r²SCAN+rVV10 gives Ge1 Hg1 S4 Zn1 (I-4) an E_f of -0.51 eV atom⁻¹.

r²SCAN predicts that Ca1 H11 La3 (Pm-3m) has a net magnetization of 0.00 μ_B/atom.

r²SCAN+rVV10 gives O11 Sr12(001) (P4/mmm) a surface energy σ of 0.48 J/m².

r²SCAN+rVV10 predicts that Al1 Cs3 Te3 (P2_1/c) has a net magnetization of 0.00 μ_B/atom.